Calculated properties

Task: estimate the transition-state theory on RPBE with r²SCAN+rVV10's prefactor result for a single Fe adatom at an A step (with a square microfacet) of Cu(111) (remark: the same calculation in r2SCAN+rVV10 missed its lab check on barriers; only a scale, as the barrier is under 3 kT).
Answer: rate constant k(25 °C) per path for terrace hops 2.2e+11 s⁻¹, rate constant k(100 °C) per path for terrace hops 3.5e+11 s⁻¹, rate constant k(250 °C) per path for terrace hops 5.9e+11 s⁻¹ and rate constant k(400 °C) per path for terrace hops 7.8e+11 s⁻¹

Q: What does transition-state theory on RPBE with PBEsol's prefactor give for a single Hf adatom at a B step (with a triangular microfacet) of Pt(111) (remark: the same calculation in r2SCAN+rVV10 missed its lab check on barriers; a lower route may have been missed; the adatom is metastable, as it's lower once it enters or rearranges the surface; only a scale, as the barrier is under 3 kT)?
A: The rate constant k(400 °C) per path for terrace hops is 1.2e+11 s⁻¹.

Q: What does transition-state theory on RPBE give for a single hafnium adatom at a close-packed step of Ni(100) (remark: the same calculation in r2SCAN+rVV10 missed its lab check on barriers; the adatom is metastable, as it's lower once it enters or rearranges the surface)?
A: The rate constant k(25 °C) per path for terrace hops is 1.8 s⁻¹, the rate constant k(100 °C) per path for terrace hops is 460 s⁻¹, the rate constant k(250 °C) per path for terrace hops is 260000 s⁻¹ and the rate constant k(400 °C) per path for terrace hops is 8.5e+06 s⁻¹.

Q: What does transition-state theory on r²SCAN+rVV10 give for a single bismuth adatom at a close-packed step of Mo(110) (remark: this method missed its lab check on barriers; the slab's magnetism may be an artefact)?
A: The rate constant k(25 °C) per path for terrace hops is 980 s⁻¹, the rate constant k(100 °C) per path for terrace hops is 67000 s⁻¹, the rate constant k(250 °C) per path for terrace hops is 8.3e+06 s⁻¹ and the rate constant k(400 °C) per path for terrace hops is 1.2e+08 s⁻¹.

Task: estimate the transition-state theory on r²SCAN+rVV10 result for Bi/Zn(0001) (single adatom, B step, triangular microfacet) (remark: this method missed its lab check on barriers; the adatom is metastable, as it's lower once it enters or rearranges the surface; only a scale, as the barrier is under 3 kT).
Answer: rate constant k(25 °C) per path for terrace hops 1.3e+11 s⁻¹, rate constant k(100 °C) per path for terrace hops 2.1e+11 s⁻¹, rate constant k(250 °C) per path for terrace hops 3.5e+11 s⁻¹ and rate constant k(400 °C) per path for terrace hops 4.6e+11 s⁻¹

Q: What does transition-state theory on PBEsol give for a single nickel adatom at a close-packed step of Rh(100) (remark: the same calculation in r2SCAN+rVV10 missed its lab check on barriers)?
A: The rate constant k(25 °C) per path for terrace hops is 0.0062 s⁻¹, the rate constant k(100 °C) per path for terrace hops is 5.7 s⁻¹, the rate constant k(250 °C) per path for terrace hops is 14000 s⁻¹ and the rate constant k(400 °C) per path for terrace hops is 1e+06 s⁻¹.

Task: estimate the transition-state theory on RPBE with r²SCAN+rVV10's prefactor result for a single adatom of Mn at a step of type A (square microfacet) on Ag(111) (remark: the same calculation in r2SCAN+rVV10 missed its lab check on barriers; the adatom is metastable, as it's lower once it enters or rearranges the surface; only a scale, as the barrier is under 3 kT).
Answer: rate constant k(25 °C) per path for terrace hops 3.1e+11 s⁻¹, rate constant k(100 °C) per path for terrace hops 4.3e+11 s⁻¹, rate constant k(250 °C) per path for terrace hops 6.3e+11 s⁻¹ and rate constant k(400 °C) per path for terrace hops 7.8e+11 s⁻¹

Q: What does transition-state theory on r²SCAN+rVV10 with RPBE's prefactor give for Pt/Co(0001) (single adatom, B step, triangular microfacet) (remark: this method missed its lab check on barriers; the adatom is metastable, as it's lower once it enters or rearranges the surface; only a scale, as the barrier is under 3 kT)?
A: The rate constant k(25 °C) per path for terrace hops is 2.8e+11 s⁻¹, the rate constant k(100 °C) per path for terrace hops is 4e+11 s⁻¹, the rate constant k(250 °C) per path for terrace hops is 5.9e+11 s⁻¹ and the rate constant k(400 °C) per path for terrace hops is 7.4e+11 s⁻¹.

Task: estimate the transition-state theory on r²SCAN+rVV10 with PBEsol's prefactor result for a single Ag adatom at a close-packed step of V(110) (remark: this method missed its lab check on barriers; the program warned about an electronic state).
Answer: rate constant k(25 °C) per path for terrace hops 3.2e+09 s⁻¹, rate constant k(100 °C) per path for terrace hops 1.1e+10 s⁻¹ and rate constant k(250 °C) per path for terrace hops 4.1e+10 s⁻¹

Task: estimate the transition-state theory on r²SCAN+rVV10 with PBEsol's prefactor result for Mg/Pd(111) (single adatom, B step, triangular microfacet) (remark: this method missed its lab check on barriers; the slab's magnetism may be an artefact).
Answer: rate constant k(25 °C) per path for terrace hops 6.3e+10 s⁻¹ and rate constant k(100 °C) per path for terrace hops 1.4e+11 s⁻¹